Simulation summary

an isolated Hf adatom on Ta(110) was studied in r2SCAN+rVV10, where its minimum adatom–Ta distance in the ground-state adsorption geometry equals 2.69 Å, its zad − z_top(clean) at the lowest-energy site equals 2.01 Å, its Bader charge at the most stable site equals 0.34 e and its unsigned Hirshfeld spin moment of the adatom in its ground-state adsorption site equals 0.00 μB.